Simulation summary

| crystal | case | method | remark | quadrupole coupling C_Q of ¹⁷O [MHz] |
|---|---|---|---|---|
| low-density non-crystalline InGaZnO4 (mass density 5.53 g/cm³) | O atom (bonded to 2 Ga and 1 Zn; 2.95 Å from the defect) at an O vacancy holding one H (charge -1; as H on metal; the missing O was bonded to 1 In and 2 Ga; nearest metals Ga at 1.6 Å, In at 2.3 Å, Ga at 2.6 Å, Zn at 3.5 Å and Ga at 3.5 Å) | LAK on r²SCAN geometries | such values missed their lab check; a learned potential made the glass; metals trap two of the electrons, and in HSE06 such forms are almost never as stable as charge +1; includes a lasting rearrangement of the glass | 4.74 |